Computed values

With LDA, we obtain for WC on 2.3 nm HfO2 and 0.7 nm SiO2, oxygen plane with 3 N a threshold gate voltage of 0.143 V, a log₁₀ of the leakage current density through the gate stack of -5.40 A/cm², an effective work function (EWF) of 4.35 eV and a W_sep of 7.36 J m⁻².